{"formula": "ZrCo2Si2", "sg": "I4/mmm", "xc": "r2SCAN", "remark": "metallic, and in good metals electrons carry most of the heat", "electronic thermal conductivity κ_e at 300 K estimated using the Wiedemann-Franz law [W m-1 K-1]": 60, "B/G": 1.60, "longitudinal sound velocity [km/s]": 7.43, "transverse sound velocity [km/s]": 4.34, "mean sound velocity v_m [km/s]": 4.81, "Debye temperature θ_D [K]": 605, "κ_L,min [W m-1 K-1]": 1.6}
{"formula": "Ti₂CuSi₄", "sg": "Cmcm", "xc": "r2SCAN", "remark": "metallic, and in good metals electrons carry most of the heat", "electronic thermal conductivity κ_e at 300 K estimated using the Wiedemann-Franz law [W m-1 K-1]": 24, "B/G": 1.28, "longitudinal sound velocity [km/s]": 7.83, "transverse sound velocity [km/s]": 4.85, "mean sound velocity v_m [km/s]": 5.34, "Debye temperature θ_D [K]": 663, "κ_L,min [W m-1 K-1]": 1.7}
{"formula": "YCu3Al2", "sg": "Cmmm", "xc": "r2SCAN", "remark": "metallic, and in good metals electrons carry most of the heat", "electronic thermal conductivity κ_e at 300 K estimated using the Wiedemann-Franz law [W m-1 K-1]": 67, "B/G": 1.63, "longitudinal sound velocity [km/s]": 5.94, "transverse sound velocity [km/s]": 3.45, "mean sound velocity v_m [km/s]": 3.83, "Debye temperature θ_D [K]": 455, "κ_L,min [W m-1 K-1]": 1.1}
{"formula": "ScIn₂S₄", "sg": "Imma", "xc": "r2SCAN", "remark": "metallic, and in good metals electrons carry most of the heat", "electronic thermal conductivity κ_e at 300 K estimated using the Wiedemann-Franz law [W m-1 K-1]": 4.5, "B/G": 3.68, "longitudinal sound velocity [km/s]": 4.58, "transverse sound velocity [km/s]": 2.04, "mean sound velocity v_m [km/s]": 2.31, "Debye temperature θ_D [K]": 240, "κ_L,min [W m-1 K-1]": 0.59}
{"formula": "MgNiP", "sg": "Pnma", "xc": "r2SCAN", "remark": "metallic, and in good metals electrons carry most of the heat", "electronic thermal conductivity κ_e at 300 K estimated using the Wiedemann-Franz law [W m-1 K-1]": 23, "B/G": 2.13, "longitudinal sound velocity [km/s]": 6.67, "transverse sound velocity [km/s]": 3.58, "mean sound velocity v_m [km/s]": 4.00, "Debye temperature θ_D [K]": 501, "κ_L,min [W m-1 K-1]": 1.4}
{"formula": "SrCoSi", "sg": "P4/nmm", "xc": "r2SCAN+rVV10", "remark": "metallic, and in good metals electrons carry most of the heat", "κ_e at 300 K (Wiedemann–Franz, r2SCAN) [W m-1 K-1]": 41, "B/G": 1.37, "longitudinal sound velocity [km/s]": 4.48, "transverse sound velocity [km/s]": 2.72, "mean sound velocity v_m [km/s]": 3.01, "Debye temperature θ_D [K]": 317, "κ_L,min [W m-1 K-1]": 0.69}
{"formula": "Zr2Ni21B6", "sg": "Fm-3m", "xc": "r2SCAN", "remark": "metallic, and in good metals electrons carry most of the heat", "electronic thermal conductivity κ_e at 300 K estimated using the Wiedemann-Franz law [W m-1 K-1]": 27, "B/G": 2.65, "longitudinal sound velocity [km/s]": 6.54, "transverse sound velocity [km/s]": 3.28, "mean sound velocity v_m [km/s]": 3.68, "Debye temperature θ_D [K]": 508, "κ_L,min [W m-1 K-1]": 1.6}
{"formula": "Y₃ZnGa₃Ge₂", "sg": "P-62m", "xc": "r2SCAN", "remark": "metallic, and in good metals electrons carry most of the heat", "electronic thermal conductivity κ_e at 300 K estimated using the Wiedemann-Franz law [W m-1 K-1]": 13, "B/G": 1.97, "longitudinal sound velocity [km/s]": 4.65, "transverse sound velocity [km/s]": 2.56, "mean sound velocity v_m [km/s]": 2.85, "Debye temperature θ_D [K]": 312, "κ_L,min [W m-1 K-1]": 0.74}
{"formula": "Pd2AuZn", "sg": "P4/mmm", "xc": "r2SCAN", "remark": "metallic, and in good metals electrons carry most of the heat", "electronic thermal conductivity κ_e at 300 K estimated using the Wiedemann-Franz law [W m-1 K-1]": 210, "B/G": 3.55, "longitudinal sound velocity [km/s]": 4.14, "transverse sound velocity [km/s]": 1.87, "mean sound velocity v_m [km/s]": 2.11, "Debye temperature θ_D [K]": 254, "κ_L,min [W m-1 K-1]": 0.72}
{"formula": "Nb₂SiC", "sg": "P6₃/mmc", "xc": "r2SCAN", "remark": "metallic, and in good metals electrons carry most of the heat", "electronic thermal conductivity κ_e at 300 K estimated using the Wiedemann-Franz law [W m-1 K-1]": 39, "B/G": 1.84, "longitudinal sound velocity [km/s]": 7.44, "transverse sound velocity [km/s]": 4.17, "mean sound velocity v_m [km/s]": 4.65, "Debye temperature θ_D [K]": 575, "κ_L,min [W m-1 K-1]": 1.5}
{"formula": "ScTiCu₄In₂", "sg": "P4/mmm", "xc": "r2SCAN", "remark": "metallic, and in good metals electrons carry most of the heat", "electronic thermal conductivity κ_e at 300 K estimated using the Wiedemann-Franz law [W m-1 K-1]": 49, "B/G": 2.18, "longitudinal sound velocity [km/s]": 5.00, "transverse sound velocity [km/s]": 2.67, "mean sound velocity v_m [km/s]": 2.98, "Debye temperature θ_D [K]": 356, "κ_L,min [W m-1 K-1]": 0.93}
{"formula": "TiAgZnIn", "sg": "P4mm", "xc": "r2SCAN", "remark": "metallic, and in good metals electrons carry most of the heat", "electronic thermal conductivity κ_e at 300 K estimated using the Wiedemann-Franz law [W m-1 K-1]": 34, "B/G": 2.19, "longitudinal sound velocity [km/s]": 4.51, "transverse sound velocity [km/s]": 2.40, "mean sound velocity v_m [km/s]": 2.68, "Debye temperature θ_D [K]": 308, "κ_L,min [W m-1 K-1]": 0.77}
{"formula": "Ag₄SnSb", "sg": "P4mm", "xc": "r2SCAN", "remark": "metallic, and in good metals electrons carry most of the heat", "PBEsol Wiedemann-Franz electronic thermal conductivity κ_el at 300 K [W m-1 K-1]": 56, "B/G": 4.81, "longitudinal sound velocity [km/s]": 3.34, "transverse sound velocity [km/s]": 1.35, "mean sound velocity v_m [km/s]": 1.52, "Debye temperature θ_D [K]": 165, "κ_L,min [W m-1 K-1]": 0.44}
{"formula": "Sc₄AsSe₃", "sg": "I4/mmm", "xc": "r2SCAN", "remark": "metallic, and in good metals electrons carry most of the heat", "PBEsol Wiedemann-Franz electronic thermal conductivity κ_el at 300 K [W m-1 K-1]": 28, "B/G": 1.70, "longitudinal sound velocity [km/s]": 5.59, "transverse sound velocity [km/s]": 3.21, "mean sound velocity v_m [km/s]": 3.57, "Debye temperature θ_D [K]": 388, "κ_L,min [W m-1 K-1]": 0.89}
{"formula": "TiNbMoAl", "sg": "P4mm", "xc": "r2SCAN", "remark": "metallic, and in good metals electrons carry most of the heat", "electronic thermal conductivity κ_e at 300 K estimated using the Wiedemann-Franz law [W m-1 K-1]": 24, "B/G": 2.10, "longitudinal sound velocity [km/s]": 6.29, "transverse sound velocity [km/s]": 3.39, "mean sound velocity v_m [km/s]": 3.79, "Debye temperature θ_D [K]": 444, "κ_L,min [W m-1 K-1]": 1.1}
{"formula": "SrCd₂Ga₂", "sg": "I4/mmm", "xc": "r2SCAN", "remark": "metallic, and in good metals electrons carry most of the heat", "electronic thermal conductivity κ_e at 300 K estimated using the Wiedemann-Franz law [W m-1 K-1]": 62, "B/G": 1.59, "longitudinal sound velocity [km/s]": 3.88, "transverse sound velocity [km/s]": 2.27, "mean sound velocity v_m [km/s]": 2.52, "Debye temperature θ_D [K]": 262, "κ_L,min [W m-1 K-1]": 0.57}
{"formula": "Zr₄NbZn₃", "sg": "P4/mmm", "xc": "r2SCAN", "remark": "metallic, and in good metals electrons carry most of the heat", "PBEsol Wiedemann-Franz electronic thermal conductivity κ_el at 300 K [W m-1 K-1]": 14, "B/G": 3.16, "longitudinal sound velocity [km/s]": 4.72, "transverse sound velocity [km/s]": 2.23, "mean sound velocity v_m [km/s]": 2.51, "Debye temperature θ_D [K]": 280, "κ_L,min [W m-1 K-1]": 0.72}
{"formula": "Cu₃Se₂", "sg": "R32", "xc": "r2SCAN", "remark": "metallic, and in good metals electrons carry most of the heat", "electronic thermal conductivity κ_e at 300 K estimated using the Wiedemann-Franz law [W m-1 K-1]": 6.9, "B/G": 3.74, "longitudinal sound velocity [km/s]": 3.83, "transverse sound velocity [km/s]": 1.70, "mean sound velocity v_m [km/s]": 1.92, "Debye temperature θ_D [K]": 223, "κ_L,min [W m-1 K-1]": 0.61}
{"formula": "HfPdPtZn", "sg": "I-4m2", "xc": "r2SCAN", "remark": "metallic, and in good metals electrons carry most of the heat", "electronic thermal conductivity κ_e at 300 K estimated using the Wiedemann-Franz law [W m-1 K-1]": 18, "B/G": 3.20, "longitudinal sound velocity [km/s]": 4.27, "transverse sound velocity [km/s]": 2.01, "mean sound velocity v_m [km/s]": 2.26, "Debye temperature θ_D [K]": 268, "κ_L,min [W m-1 K-1]": 0.73}
{"formula": "LaYPd₄Al₂", "sg": "P-6m2", "xc": "r2SCAN", "remark": "metallic, and in good metals electrons carry most of the heat", "electronic thermal conductivity κ_e at 300 K estimated using the Wiedemann-Franz law [W m-1 K-1]": 41, "B/G": 2.80, "longitudinal sound velocity [km/s]": 4.45, "transverse sound velocity [km/s]": 2.19, "mean sound velocity v_m [km/s]": 2.46, "Debye temperature θ_D [K]": 271, "κ_L,min [W m-1 K-1]": 0.67}
{"formula": "NiAgZn₂", "sg": "P4/mmm", "xc": "r2SCAN", "remark": "metallic, and in good metals electrons carry most of the heat", "electronic thermal conductivity κ_e at 300 K estimated using the Wiedemann-Franz law [W m-1 K-1]": 91, "B/G": 3.22, "longitudinal sound velocity [km/s]": 4.46, "transverse sound velocity [km/s]": 2.09, "mean sound velocity v_m [km/s]": 2.35, "Debye temperature θ_D [K]": 294, "κ_L,min [W m-1 K-1]": 0.84}
{"formula": "SrPd₂Bi₂", "sg": "P2₁/m", "xc": "r2SCAN+rVV10", "remark": "metallic, and in good metals electrons carry most of the heat", "κ_e at 300 K (Wiedemann–Franz, r2SCAN) [W m-1 K-1]": 18, "B/G": 4.51, "longitudinal sound velocity [km/s]": 3.20, "transverse sound velocity [km/s]": 1.32, "mean sound velocity v_m [km/s]": 1.50, "Debye temperature θ_D [K]": 152, "κ_L,min [W m-1 K-1]": 0.38}
{"formula": "Zr2TaIn", "sg": "P4/mmm", "xc": "r2SCAN", "remark": "metallic, and in good metals electrons carry most of the heat", "PBEsol Wiedemann-Franz electronic thermal conductivity κ_el at 300 K [W m-1 K-1]": 15, "B/G": 2.74, "longitudinal sound velocity [km/s]": 4.28, "transverse sound velocity [km/s]": 2.12, "mean sound velocity v_m [km/s]": 2.38, "Debye temperature θ_D [K]": 255, "κ_L,min [W m-1 K-1]": 0.62}
{"formula": "Zr₂Ni₃PdIn₂", "sg": "P-4m2", "xc": "r2SCAN", "remark": "metallic, and in good metals electrons carry most of the heat", "electronic thermal conductivity κ_e at 300 K estimated using the Wiedemann-Franz law [W m-1 K-1]": 11, "B/G": 3.06, "longitudinal sound velocity [km/s]": 4.95, "transverse sound velocity [km/s]": 2.36, "mean sound velocity v_m [km/s]": 2.66, "Debye temperature θ_D [K]": 313, "κ_L,min [W m-1 K-1]": 0.85}
{"formula": "ScMgCuZn", "sg": "F-43m", "xc": "r2SCAN", "remark": "metallic, and in good metals electrons carry most of the heat", "electronic thermal conductivity κ_e at 300 K estimated using the Wiedemann-Franz law [W m-1 K-1]": 50, "B/G": 1.75, "longitudinal sound velocity [km/s]": 5.37, "transverse sound velocity [km/s]": 3.06, "mean sound velocity v_m [km/s]": 3.40, "Debye temperature θ_D [K]": 396, "κ_L,min [W m-1 K-1]": 0.98}
{"formula": "TmFe₄B", "sg": "P6/mmm", "xc": "r2SCAN", "remark": "metallic, and in good metals electrons carry most of the heat", "PBEsol Wiedemann-Franz electronic thermal conductivity κ_el at 300 K [W m-1 K-1]": 23, "B/G": 1.71, "longitudinal sound velocity [km/s]": 5.69, "transverse sound velocity [km/s]": 3.26, "mean sound velocity v_m [km/s]": 3.62, "Debye temperature θ_D [K]": 461, "κ_L,min [W m-1 K-1]": 1.2}
{"formula": "Y4CuZn2Al", "sg": "R-3m", "xc": "r2SCAN", "remark": "metallic, and in good metals electrons carry most of the heat", "electronic thermal conductivity κ_e at 300 K estimated using the Wiedemann-Franz law [W m-1 K-1]": 13, "B/G": 1.83, "longitudinal sound velocity [km/s]": 4.66, "transverse sound velocity [km/s]": 2.62, "mean sound velocity v_m [km/s]": 2.91, "Debye temperature θ_D [K]": 307, "κ_L,min [W m-1 K-1]": 0.69}
{"formula": "Ru₂AuAl₃", "sg": "Cmmm", "xc": "r2SCAN", "remark": "metallic, and in good metals electrons carry most of the heat", "electronic thermal conductivity κ_e at 300 K estimated using the Wiedemann-Franz law [W m-1 K-1]": 130, "B/G": 1.78, "longitudinal sound velocity [km/s]": 6.03, "transverse sound velocity [km/s]": 3.42, "mean sound velocity v_m [km/s]": 3.80, "Debye temperature θ_D [K]": 471, "κ_L,min [W m-1 K-1]": 1.2}
{"formula": "ScMgPd₆", "sg": "P4/mmm", "xc": "r2SCAN", "remark": "metallic, and in good metals electrons carry most of the heat", "electronic thermal conductivity κ_e at 300 K estimated using the Wiedemann-Franz law [W m-1 K-1]": 48, "B/G": 3.03, "longitudinal sound velocity [km/s]": 4.76, "transverse sound velocity [km/s]": 2.28, "mean sound velocity v_m [km/s]": 2.56, "Debye temperature θ_D [K]": 306, "κ_L,min [W m-1 K-1]": 0.84}
{"formula": "Ni₄RuAl₅", "sg": "P4/mmm", "xc": "r2SCAN", "remark": "metallic, and in good metals electrons carry most of the heat", "electronic thermal conductivity κ_e at 300 K estimated using the Wiedemann-Franz law [W m-1 K-1]": 74, "B/G": 1.93, "longitudinal sound velocity [km/s]": 6.91, "transverse sound velocity [km/s]": 3.82, "mean sound velocity v_m [km/s]": 4.26, "Debye temperature θ_D [K]": 553, "κ_L,min [W m-1 K-1]": 1.5}
{"formula": "SrNiSn₂Ge", "sg": "I4mm", "xc": "r2SCAN", "remark": "metallic, and in good metals electrons carry most of the heat", "electronic thermal conductivity κ_e at 300 K estimated using the Wiedemann-Franz law [W m-1 K-1]": 31, "B/G": 1.90, "longitudinal sound velocity [km/s]": 4.22, "transverse sound velocity [km/s]": 2.35, "mean sound velocity v_m [km/s]": 2.61, "Debye temperature θ_D [K]": 275, "κ_L,min [W m-1 K-1]": 0.62}
{"formula": "TiNb₃Ga₂C₂", "sg": "P3m1", "xc": "r2SCAN", "remark": "metallic, and in good metals electrons carry most of the heat", "electronic thermal conductivity κ_e at 300 K estimated using the Wiedemann-Franz law [W m-1 K-1]": 23, "B/G": 1.61, "longitudinal sound velocity [km/s]": 6.78, "transverse sound velocity [km/s]": 3.95, "mean sound velocity v_m [km/s]": 4.39, "Debye temperature θ_D [K]": 539, "κ_L,min [W m-1 K-1]": 1.4}